First-principles data

With r²SCAN, we obtain for an O atom (bonded to 2 Ga and 1 Zn; 2.41 Å from the defect) at an O vacancy holding two H (charge +2; as one H on metal and a hydroxyl; the missing O was bonded to 3 Ga; nearest metals Ga at 1.9 Å, Ga at 2.0 Å, Ga at 2.1 Å, Zn at 3.0 Å and Ga at 3.1 Å) in amorphous Ga-Zn mixed oxide with a molar Ga-to-Zn ratio of 5:1 (remark: such values missed their lab check; a learned potential made the glass) a ¹⁷O C_Q of 5.28 MHz and an asymmetry parameter η of the electric field gradient tensor of 0.64.
Calculations on the etch step (*O)3Si(OH) + HF(g) + H2O(g) → (*O)3SiF + H2O(g) + H2O(g) (HF replacing OH, with H2O as the proton's relay) on a-SiO2 slab with a trimethylsilyloxy surface density of 2.1/nm² and a surface OH density of 2.1/nm² (reaction site: Si, initial bonds to O: 1.60, 1.61, 1.62 and 1.65 Å, bond broken: 1.62 Å, cell area: 1.45 nm²) with r2SCAN+rVV10 (remark: one patch of a glass that a learned potential made; one site of one small amorphous model) yield a length of the new silicon–fluorine bond in the reaction product of 1.58 Å.
Calculations on an N atom (bonded to 2 C and Zr, and to Si of the surface; one of 2 alike) of intact adsorbed Zr(NMe2)4 on clean (010) face of orthorhombic NiSi (Pnma, shortest axis b) (0.44 nm⁻² coverage) with r2SCAN+rVV10 (remark: the thin slab distorts; the surface is metastable, as it has a lower form; partly dissociated, with a bond stretched by over 18%) yield a distance from N to its nearest bonded C neighbour of 1.47 Å, a longest N-C bond distance of 1.48 Å, an interatomic distance between bonded N and Zr atoms of 2.44 Å, an interatomic distance of the N-Si bond (adsorbate to substrate) of 1.84 Å and a vertical distance above the highest heavy atom of the adsorbate-free surface of 1.9 Å.
Calculations on the Ca-Ta pair (CaHf–TaHf) in monoclinic hafnium(IV) oxide (P21/c) (charge -2, spin 1/2, about C1 symmetry, nucleus: O with 1 Ta at 2.04 Å and 2 Hf at 2.06 to 2.12 Å, 2.04 Å from the atom with the most spin) with DD-PBE0 on HSE06 geometries yield a ¹⁷O isotropic hyperfine coupling constant of 3.34 MHz, an A_dip(¹⁷O) (A∥ = A_iso + 2A_dip) of -3.37 MHz and an integrated spin magnetization in the atom's Voronoi volume of 0.039 electrons.